Computed values

With rev-vdW-DF2 on r²SCAN+rVV10 geometries, we obtain for one S atom on free-standing graphene with a six-atom hole (one ring) whose 6 rim atoms each carry one F (remark: r2SCAN+rVV10 missed the one such barrier measured; partly strain, at r2SCAN+rVV10's lattice constant) a TS energy for crossing the sheet (free-atom reference) of 0.32 eV and a transition-state energy for passing through, relative to an adatom on the pristine sheet of 1.16 eV. Calculations on a foreign Si atom on the (110) crystal face of tungsten (Im$\bar{3}$m) (Si atom adsorbed at the step, Si–Si spacing 8.2 Å along it, steps running along [1$\bar{1}$1] between 11.6 Å terraces on non-reconstructed vicinal (5 4 $\bar{1}$)) with PBEsol (remark: converged only to about 0.04 eV) yield a work function change relative to the clean surface of 0.09 eV.